First-principles data

Q: What does GAM give for BaPdTe in Cmcm, #63?
A: The average volume per atom is 31.7 Å³ per atom.

Q: What does r²SCAN give for Ca2Pd3Sb in R-3m, #166?
A: The average volume per atom is 20.2 Å³ per atom.

Task: estimate the PBEsol result for Ba2Ga3Si in P6/mmm, #191.
Answer: average volume per atom 26.8 Å³ per atom

Q: What does r²SCAN+D3(BJ) give for Cu2ScInW4O16 in C2, #5?
A: The average volume per atom is 11.4 Å³ per atom.